DFT results

LiTa2S6 [No. 162] by r2SCAN+D4 => average volume per atom 20 Å³ per atom
Ta2Au2Al2C [No. 164] by DFT-r2SCAN => shear elastic modulus 70 GPa, Young's modulus (Y) 184 GPa
K4Ti9Sb6Te6 [No. 6] by r2SCAN+rVV10 (remark: the magnetic order is undecided) => net magnetic moment μ 0.0 μB/atom
Rh2Cu2Zn2Ge [No. 139] by r2SCAN+rVV10 => average volume per atom 13 Å³ per atom
Li3Ga2N3 [No. 166] by DFT-HSE06 => net magnetic moment μ 0.0 μB/atom
Cu2HgSnTe4 [Pnma] by r2SCAN+rVV10 => calculated bandgap 0.1 eV
SmAl4C3N [No. 12] by DFT-r2SCAN => ρ_calc 4.64 g cm⁻³, ΔE vs. competing phases 34 meV per atom
Mg8TiHg7 [No. 160] by DFT-r2SCAN => ρ_calc 8.42 g cm⁻³, ΔE vs. competing phases 49 meV per atom, cohesive energy of the solid 1.52 eV per atom, density of states at the Fermi level 0.35 per eV per atom